Computed values

(010) LiSbSe2 surface in P21/m, monoclinic, 8.6-Å-thick slab by PET-OMat-S+D3(BJ) (machine-learned potential) (remark: doubtful) => E_surf 0.45 J/m²
(11-20) CrAgSeTe surface in R3m, rhombohedral, 5.6-Å-thick slab by PET-OMat-S (machine-learned potential) => E_surf 0.38 J/m²
(110) chalcopyrite AGS surface, 10.0-Å-thick slab by PBE+D3(BJ) (remark: doubtful: it includes the strain energy of another functional's geometry) => E_surf 0.60 J/m²
hcp Ge in P63/mmc, (0001) surface, 12.5 Å film by PW91 (remark: doubtful: it includes the strain energy of another functional's geometry) => E_surf 0.50 J/m²; vs measured: Ge (Fd-3m): surface energy = 1.06 J/m² ({111} implied)
(110) TaScB2 surface in Pmn21, orthorhombic, 8.4-Å-thick slab by PBEsol => E_surf 2.88 J/m²
Ta2NbCN2 in Amm2, (010) surface, 18.5 Å film by PBE => E_surf 3.14 J/m²
alpha-SnS in Pnma, (110) surface, 5.7 Å film by MACE-MPA-0 (machine-learned potential) => E_surf 0.40 J/m²
(100) ordered W0.4Mo0.6 surface in C2/m, monoclinic, 19.2-Å-thick slab by PBEsol => E_surf 3.44 J/m²
(001) Al5Co surface in P2/m, monoclinic, 13.0-Å-thick slab by PET-OMat-S (machine-learned potential) => E_surf 0.79 J/m²
(110) zinc-blende gallium(III) arsenide surface, 8.0-Å-thick slab by PET-OMAD-S (machine-learned potential) => E_surf 0.64 J/m²; vs measured: surface energy = 0.73 J/m² (single crystal, (110) face, indentation bend fracture)
(11-20) Ga2SrH2 surface in P-3m1, trigonal, 6.7-Å-thick slab by WC (remark: doubtful: it includes the strain energy of another functional's geometry) => E_surf 1.10 J/m²
(11-20) gamma-molybdenum monocarbide surface, 7.3-Å-thick slab by PBEsol (remark: doubtful: it includes the strain energy of another functional's geometry) => E_surf 3.80 J/m²
(100) RhIr3 surface in I4/mmm, tetragonal, 3.8-Å-thick slab by LDA (remark: doubtful: it includes the strain energy of another functional's geometry) => E_surf 3.34 J/m²
(001) NbTiN2 surface in I41/amd, tetragonal, 10.7-Å-thick slab by optB88-vdW (remark: doubtful: it includes the strain energy of another functional's geometry) => E_surf 1.56 J/m²
(0001) hcp ruthenium metal surface, 8.6-Å-thick slab by PBEsol (remark: doubtful: it includes the strain energy of another functional's geometry) => E_surf 3.09 J/m²
(110) ZnCo2Fe surface in P4/mmm, tetragonal, 6.1-Å-thick slab by PBE => E_surf 1.98 J/m²
(010) Sn2Si3C2Ge3 surface in Cm, monoclinic, 7.5-Å-thick slab by PBE => E_surf 0.73 J/m²
(010) NiIrSi2 surface in Pmc21, orthorhombic, 12.0-Å-thick slab by PBE => E_surf 2.59 J/m²
(100) orthorhombic ruthenium diboride surface, 7.1-Å-thick slab by PET-OMAD-S (machine-learned potential) => E_surf 2.78 J/m²
(001) MoW2Si6 surface in C222, orthorhombic, 19.8-Å-thick slab by PET-OMAD-S (machine-learned potential) => E_surf 1.90 J/m²
(100) NiPdGe2 surface in Pmn21, orthorhombic, 7.0-Å-thick slab by PBEsol => E_surf 1.49 J/m²
HfTa2C3 in P-3m1, (10-10) surface, 8.3 Å film by PBEsol => E_surf 4.05 J/m²
TaNbP2 in Cm, (010) surface, 8.3 Å film by PET-OMat-S (machine-learned potential) => E_surf 2.64 J/m²
(100) PbFCl-type samarium oxide chloride surface, 3.9-Å-thick slab by r²SCAN => E_surf 0.31 J/m²